Calculated properties

compound; space group; case; method; remark; result; lab value
SrTiO3; P4mm; -; GW (G₀W₀@PBE); -; calculated band gap Eg 3.33 eV; SrTiO3 (perovskite): band gap 3.2 eV (indirect, approximate)
La2NiSiTe6; P4/mmm; -; PW91; -; calculated band gap Eg 0.00 eV; -
Cd2AsI; P3m1; -; AM05; -; C44 3.08 GPa; -
GeSi2N4; P21/m; -0.5% biaxial strain in the (100) plane; GGA-PBE; -; calculated minimum direct band gap 3.686 eV; -
Pb2Si6C7Ge; P3m1; -1.2% biaxial strain in the (0001) plane; rVV10; -; mean density of states in a window of roughly ±0.4 eV centred on EF 0.137 states/eV per atom; -
As4Se3S3; -; sheet, +4% uniaxial strain along a shortest lattice vector, other dimensions held; GGA-PBEsol; -; calculated band gap Eg 1.82 eV; -
Pd4RhMn; Pnma; -; GGA-PBE; -; "cell parameter a 11.00 Å; b 3.929 Å; lattice parameter c 8.247 Å"; -
YNa2Te2F; Cmmm; -; GGA-PBE; -; volume per atom 29.0 Å^3/atom; -
Zr2SrBaO6; P4/mmm; -; GGA-PBEsol; -; bulk modulus K 163 GPa; -
AlCuGeSe4; I-4; -2% biaxial strain in the (100) plane; GGA-PBEsol; -; "hole effective mass mh* harmonically averaged over directions 0.261 m₀; strain energy per atom 4.158 meV atom⁻¹; mean in-plane stress σ∥ (positive = tensile) -1.472 GPa"; -
Pt2Si; I4/mmm; +1.6% biaxial strain in the (110) plane; PET-MAD-S 1.6 (machine-learned potential); doubtful; lowest ω_opt(Γ) (< 0 if imaginary) 137.9 1/cm; -
1T-SnSe2; -; +4.5% shear strain between [1-100] and [11-20]; PBE+D3(BJ); -; lowest ω_opt(Γ) (< 0 if imaginary) 121.4 1/cm; -
HfTiCN; R3m; -; rev-vdW-DF2; -; "mean density of states in a window of roughly ±0.2 eV centred on EF 0.309 states/eV per atom; mean Fermi velocity ⟨vF⟩ 6.356 10⁵ m/s"; -
Al3InPd2; Fmm2; +2% biaxial strain in the (100) plane; GGA-PBEsol; -; "cell parameter a 5.304 Å; b 9.065 Å; lattice parameter c 8.645 Å; D_calc 6.529 g/cm3; average nearest-neighbour interatomic distance 2.658 Å; minimum first-shell distance around Pd 2.619 Å"; -
HfTiSi2; Pmmm; -; TPSS; doubtful: it includes the strain energy of another functional's geometry; enthalpy of formation -0.53 eV atom⁻¹; -
PtCo2Ir; I-4m2; +1% biaxial strain in the (100) plane, other dimensions held; SevenNet-0 (machine-learned potential); -; "strain energy per atom 4.004 meV atom⁻¹; mean in-plane stress σ∥ (positive = tensile) 4.754 GPa"; -
MoWO6; Imma; -; PET-MAD-S 1.6 (machine-learned potential); -; volume per atom 14.1 Å^3/atom; -
Zn3S2Te; P3m1; -; PBE0; -; calculated band gap Eg 1.78 eV; -
TaZrN2; P-6; -; RPBE; -; mean density of states in a window of roughly ±0.4 eV centred on EF 0.361 states/eV per atom; -
NiFeB2; I41md; -; GGA-PBEsol; -; "mean density of states in a window of roughly ±0.4 eV centred on EF 0.507 states/eV per atom; spin polarization around the Fermi energy -40.92 %; maximum site-projected spin moment 0.835 μB; ΔE vs. I-4m2 order -7.516 meV atom⁻¹"; -
AlInP2; R3m; -1.2% uniaxial strain along [11-20]; GFN1-xTB (tight binding); -; "strain energy per atom 0.803 meV atom⁻¹; tension-positive uniaxial stress -0.950 GPa"; -
zinc blende SiGe; F-43m; -; GFN1-xTB (tight binding); -; calculated minimum direct band gap 1.856 eV; -
Sn2MnMgH6; Amm2; -; GGA-PBE; -; enthalpy of formation 0.31 eV atom⁻¹; -
Sn2CdMgO6; R3; +3% biaxial strain in the (0001) plane, other dimensions held; MACE-MPA-0 (machine-learned potential); -; "strain energy per atom 24.89 meV atom⁻¹; mean in-plane stress σ∥ (positive = tensile) 9.981 GPa"; -
AgHgAsS3; Cc; -; SCAN; -; hole effective mass mh* harmonically averaged over directions 1.158 m₀; -
Ge9Si; I-4m2; +3.6% shear strain between [001] and [100]; GFN1-xTB (tight binding); without LO-TO splitting; maximum zone-center phonon frequency (no LO-TO splitting) 319 1/cm; -
D03 Fe3Ge; -; -; GGA-PBE; doubtful; isotropic Young's modulus in the Voigt–Reuss–Hill (VRH) scheme 155.2 GPa; -
NbScSr2O6; P4/mmm; -; GGA-PBEsol; -; volume per atom 13.2 Å^3/atom; -
TiZrC2; C2/m; -; PET-OMAD-S (machine-learned potential); -; "GH 153.3 GPa; isotropic Young's modulus in the Voigt–Reuss–Hill (VRH) scheme 375.5 GPa; Poisson's ratio from the Hill-averaged bulk and shear moduli 0.224; longitudinal wave velocity of the polycrystalline aggregate 8.507 km/s; polycrystalline transverse sound velocity 5.071 km/s; Debye temperature from elastic wave velocities 743.5 K"; -
GaAlCu2S4; I-4; -3% biaxial strain in the (001) plane, other dimensions held; GGA-PBE; -; εs 9.5; -
CdSnS2; Cm; -; MACE-MPA-0+D3(BJ) (machine-learned potential); doubtful; enthalpy of formation -0.53 eV atom⁻¹; -
CoCr2MnGe2; P3m1; -; GGA-PBEsol; not the ground state; "D_calc 8.383 g/cm3; average nearest-neighbour interatomic distance 2.440 Å; cell parameter a 4.065 Å; lattice parameter c 5.027 Å; average distance from the Cr site to its 14 nearest neighbors 2.666 Å"; -